- monoclinic HfO₂, pair made of a hydrogen interstitial and a substitutional yttrium impurity at the hafnium site, charge +1, spin 1/2, about C1 symmetry, nucleus: Hf with 7 O at 2.04 to 2.23 Å, 2.14 Å from the atom with the most spin: DD-PBE0 on HSE06 geometries (remark: the isotropic part lacks core polarization) isotropic ¹⁷⁷Hf hyperfine coupling a -17.7 MHz, axial ¹⁷⁷Hf hyperfine coupling b (A∥ = a + 2b) -0.74 MHz